DFT results

reactant complex of the gas-phase oxidative addition Ir(hfac)(CO) + HI → IrH(hfac)I(CO), singlet; hfac: hexafluoroacetylacetonate by ωB97X-D3(BJ) -> I–H separation for the bond that undergoes scission in the reaction 1.62 Å, I-H Mayer bond order (bond broken by the reaction) 0.95, r(Ir–I) for the bond made in the reaction 2.56 Å, Ir–I Mayer BO (bond made in the reaction) 0.67, r(Ir–H) for the bond made in the reaction 3.18 Å, Ir–H Mayer BO (bond made in the reaction) 0.00
oxidative addition Co(CH2CHCH2)(CO)2(g) + HI(g) → CoH(CH2CHCH2)I(CO)2(g) by ωB97X-D3(BJ) (remark: a species has a lower, rearranged form; the path may end in a higher isomer of the product) -> iodine–hydrogen distance across the broken bond in the product 4.03 Å, MBO of the broken I–H bond in the product 0.06, length of the newly formed Co–I bond in the product 2.60 Å, Mayer bond order of the new Co-I bond in the product 0.77, length of the newly formed Co–H bond in the product 1.45 Å, Mayer bond order of the new Co-H bond in the product 0.78